Q: What does r²SCAN+rVV10 give for the (10-13) surface of LiMg6CoTa4O18 (P3) (no spin) (remark: perhaps lowered by a distortion)?
A: The surface formation energy is 1.84 J m-2.

Task: estimate the r²SCAN result for Ca4Cu3NiV4O16(OH)4 (P-1) (remark: the magnetic order is undecided).
Answer: net magnetization 0.03 Bohr magnetons per atom

Q: What does r²SCAN give for a (100)-oriented surface of Sc4AsS3 (I4/mmm, #139)?
A: The surface formation energy is 0.64 J m-2.

Task: estimate the r²SCAN result for TiTc2Al (Fm-3m, #225).
Answer: volume per atom 14.3 A^3/atom

Task: estimate the r²SCAN result for Ni2Be2P (P3m1, #156).
Answer: E_f -0.44 eV/atom

Task: estimate the r²SCAN result for a (11-20)-oriented surface of Ac5Pb3Ge (P63/mcm, #193).
Answer: surface formation energy 0.76 J m-2

Task: estimate the HSE06+D3 result for B6O7N5H11 (P21, #4).
Answer: volume per atom 8.4 A^3/atom

Q: What does r²SCAN+rVV10 give for a (105)-oriented surface of Hg2TlBi2 (I4/mmm, #139)?
A: The surface formation energy is 0.44 J m-2.

Q: What does r²SCAN give for Nd2NiPdO5 (P2/m, #10)?
A: The shear modulus is 65 GPa and the Young's modulus E is 172 GPa.

Q: What does derived from displacements and Berry phases for the dielectric response (r²SCAN+U) give for Ta2VO6 (P42/mnm)?
A: The mean infrared-active phonon frequency is 256 1/cm.

Q: What does isotropic Eliashberg theory in r²SCAN give for BaPb (Cmcm)?
A: The T_c obtained from the isotropic Eliashberg equations with the r²SCAN functional is 0.0 K.

Task: estimate the r²SCAN result for LaTa7O19 (Amm2, #38).
Answer: net magnetization 0.00 Bohr magnetons per atom

Q: What does r²SCAN give for MnIr3Al2 (P-3m1, #164)?
A: The net magnetization is 0.00 Bohr magnetons per atom.

Q: What does r²SCAN give for a (10-2)-oriented surface of Sc2S3 (C2/m, #12)?
A: The surface formation energy is 0.49 J m-2.

Task: estimate the PBEsol result for BSb3N (P321, #150).
Answer: net magnetization 0.00 Bohr magnetons per atom

Task: estimate the r²SCAN+D4 result for Bi2CdSe4 (R-3m).
Answer: net magnetization 0.00 Bohr magnetons per atom

Task: estimate the PBEsol result for L10 PtHg.
Answer: shear modulus 42 GPa and Young's modulus E 117 GPa

Q: What does r²SCAN+rVV10 give for a (11-20)-oriented surface of LaBi2Te4I (R3m, #160)?
A: The surface formation energy is 0.57 J m-2.

Task: estimate the r²SCAN result for CaMgAg4 (F-43m, #216).
Answer: shear modulus 24 GPa and Young's modulus E 64 GPa

Task: estimate the HSE06 result for MnBe6C2N2 (R-3m).
Answer: calculated band-gap energy 2.43 eV

Task: estimate the G₀W₀@PBEsol result for K2SnNb3O9 (P3m1, #156) (start: PBEsol).
Answer: G_0W_0(PBEsol) QP spectral weight Z at the Fermi energy 0.62, band narrowing at E_F from PBEsol to G0W0 4 % and width of the occupied bands in PBEsol-based single-shot GW 0.44 eV

Task: estimate the PBEsol result for HfZn2 (P63/mmc, #194).
Answer: shear modulus 70 GPa and Young's modulus E 177 GPa

Q: What does r²SCAN give for Pd2Ga2O7 (P2/m)?
A: The volume per atom is 10.7 A^3/atom.

Q: What does r²SCAN give for ZnSc8Hf4Zr2N15 (I4/m)?
A: The smallest eigenvalue of the plasma frequency tensor is 3.19 eV, the second-highest principal plasma energy divided by the highest is 1, the solar-weighted absorptance of a planar surface is 45 %, the T_vis (daylight, 10 nm thick film) is 90 %, the localized surface plasmon resonance quality factor −ε_1/ε_2 at 633 nm is 0.83 and the R(633 nm) is 40 %.

Q: What does r²SCAN give for LiCaMg4Pd (Cmcm) (spin-orbit: if heavy)?
A: The lowest principal value of ρ_e-ph at 300 K from r2SCAN with any correction for spin-orbit interaction is 12.00 μΩ cm, the ratio of worst-direction to best-direction resistivity in r2SCAN, after any SOC correction is 1.43, the phonon-limited resistivity at 77 K from the Ziman formula (r2SCAN, including any spin-orbit correction) is 1.99 μΩ cm, the r2SCAN phonon-limited temperature coefficient of resistivity α at 300 K with any correction for spin-orbit coupling is 0.369 % per K, the electron transport relaxation time τ_tr at 300 K (Drude model, r2SCAN, incl. any SOC correction) is 15.6 fs and the unscreened free-carrier plasma energy (r2SCAN meta-GGA, any SOC correction included) is 4.82 eV.

Task: estimate the r²SCAN result for Ca2Mg3In (R-3m).
Answer: incompressibility 35 GPa

Task: estimate the r²SCAN+U+rVV10 result for V2BrClF4 (P2/m, #10).
Answer: density 3.48 g/cc and decomposition energy ΔE_d (compound minus competing phases) 35 meV per atom

Q: What does r²SCAN+rVV10 give for OsRh3In4 (Im-3m, #229)?
A: The shear modulus is 86 GPa and the Young's modulus E is 224 GPa.

Task: estimate the r²SCAN result for a (104)-oriented surface of Pd4ZnAl3 (P4/mmm, #123).
Answer: surface formation energy 1.35 J m-2

Q: What does r²SCAN+rVV10 give for Ir6Ga2B (I4/m, #87)?
A: The shear modulus is 81 GPa and the Young's modulus E is 224 GPa.

Task: estimate the r²SCAN result for NaPbPd6O8 (Pm-3, #200).
Answer: E_f -0.80 eV/atom

Task: estimate the r²SCAN result for MnCo3 (I4/mmm, #139).
Answer: E_f -0.11 eV/atom